DFT results

With r2SCAN+rVV10, we obtain for KWTe2 (P-1) a K0 of 54 GPa.

Calculations on Zr4VMoC2N2 (Pmma) with DFT (r2SCAN) yield a K0 of 237 GPa.

With DFT (r2SCAN), we obtain for SrY2PO2N3 (Fmm2) a K0 of 157 GPa.

Calculations on LiScSiO4 (Pnma) with DFT (r2SCAN) yield a K0 of 113 GPa. In the lab, LiScSiO4 (Pnma) shows a bulk modulus of 118 GPa (olivine, single crystal, 300 K, isothermal, K' fixed at 4, high-pressure X-ray diffraction).

Calculations on Sc6Ti21C26 (Fm-3m) with DFT (PBEsol) yield a K0 of 233 GPa.

With DFT (r2SCAN), we obtain for Ba4PdPt3Si4 (R3) a K0 of 77 GPa.

Calculations on Cs2S8O25 (P-1) with r2SCAN+rVV10 yield a K0 of 14 GPa.

Calculations on Ti2RuO6 (Cmmm) with DFT (r2SCAN) yield a K0 of 229 GPa.

With r2SCAN+rVV10, we obtain for Tl4ZrTe4 (R-3) a K0 of 16 GPa.

Calculations on Bi6CuZr6S19Cl5 (P2_1/m) with r2SCAN+rVV10 yield a K0 of 31 GPa.

Calculations on CsAlTh2Ti2O10 (P21/c) with DFT (r2SCAN) yield a K0 of 93 GPa.

With DFT (r2SCAN), we obtain for Cu2MgSiSe4 (Pmn2_1) a K0 of 65 GPa.